DFT results

crystal; theory; remark; relative stability of the Ti interstitial/interstitialcy (energy above the lowest-energy Ti state there) [eV]
Ti diffusion along the Σ5 (001) twist grain boundary in fcc Rh; RPBE; "the same calculation in r2SCAN missed its lab check; may depend on the cell's width"; 1.53